{"formula": "hafnium diselenide (HfSe₂)", "sg": "P6₃/mmc", "case": "atomically thin sheet, number of layers: 1", "xc": "LDA", "ionization potential (IP) [eV]": 6.5}